First-principles data

Heusler DyPd2Pb was studied in DFT-r2SCAN, where its formation energy equals -0.8 eV/atom.
Within DFT-HSE06, NaCuTiSe3 (Cmcm) is found to have a formation energy of -1.0 eV/atom.
NaMgCl3 (R-3) was studied in r2SCAN0, where its formation energy equals -2.2 eV/atom.
CeMg5As4 (P-3m1) was studied in DFT-r2SCAN, where its formation energy equals -0.9 eV/atom.
Pt4ZnGa2Ge (P1) was studied in DFT-r2SCAN, where its formation energy equals -0.6 eV/atom.
Within DFT-r2SCAN, BaSbO3 (C2/c) is found to have a formation energy of -2.2 eV/atom.
Within DFT-PBE, CaZr4S8 (F-43m) is found to have a formation energy of -1.6 eV/atom.
Li2BaSi (Pmmn) was studied in DFT-r2SCAN, where its formation energy equals -0.3 eV/atom.